Calculated properties

A (11-26) slab of W3N [R-3c] was studied in DFT (r2SCAN), where its surface energy equals 2.79 J/m².
Within DFT (r2SCAN), Ti2B2C [R-3m] is found to have a volume of 9.2 Å³ per atom.
Within DFT (r2SCAN), Pd2LiP [Fm-3m] is found to have a volume of 13.0 Å³ per atom.
apatite-type Y2Pb3Si3O12 was studied in DFT (r2SCAN), where its net moment equals 0.00 μB per atom.
KNb3O8 [Cmcm] was studied in r²SCAN+rVV10, where its shear modulus equals 28 GPa and its Young's modulus equals 74 GPa.
Within hybrid DFT (HSE06), ordered Ba0.5Sr0.5O [Fd-3m] is found to have a theoretical least direct gap of 3.84 eV.
Sc2O2Te [C2/c] was studied in DFT (r2SCAN), where its theoretical least direct gap equals 1.58 eV.
Al3GaZn12Sb8Te10 [P1] was studied in r²SCAN+rVV10, where its density equals 5.33 g/cm³, its energy above competing phases equals 39 meV/atom and its cohesive energy equals 2.75 eV/atom.
Y8Pt8O27 [P-4m2] was studied in DFT (r2SCAN), where its largest atomic moment equals 0.03 μB, its magnetisation equals 0.02 T and its size of the spin polarisation at Fermi level equals 26 %.
Within PET-MAD, on structures that it relaxed and DFT didn't, a (10-11) slab of hexagonal HfB2 (remark: on (10−11), with the saddle 0.26 eV below the gas) is found to have a barrier to splitting gaseous H2 by a learned potential, which relaxed the structures of 0.00 eV.
In6AsP5 [P31m] was studied in r²SCAN+rVV10, where its energy of formation equals -0.35 eV per atom.
MnSr8Ge [R3m] was studied in DFT (r2SCAN), where its shear modulus equals 10 GPa and its Young's modulus equals 25 GPa.
Within the Bethe-Salpeter equation (on r²SCAN's bands), Ga2CdSiN4 [R-3] (gap: HSE06) is found to have a binding energy of the lowest singlet exciton by the Bethe-Salpeter equation of 0.370 eV, a height of the first bright exciton above the lowest singlet of 338 meV and a separation of the lowest singlet from the first that isn't dark of 58 meV.
HfSrS3 [R-3] was studied in hybrid DFT (HSE06), where its theoretical band gap equals 3.40 eV.
Within DFT (r2SCAN), Bi2CaO4 [C2/m] is found to have a density of 7.06 g/cm³, an energy above competing phases of 29 meV/atom and a cohesive energy of 4.42 eV/atom.
Within DFT (r2SCAN), ZnPbRb2S4 [I-42m] is found to have an energy of formation of -0.90 eV per atom.